DFT results

formula  symmetry  method  wavenumber of the lowest-lying optical phonon at the Brillouin zone centre (negative if imaginary) [1/cm]
GaBP2  R3m  r²SCAN  131.2